First-principles data

* CdScPdNi [P4̄3m]: r2SCAN E_form -0.47 eV per atom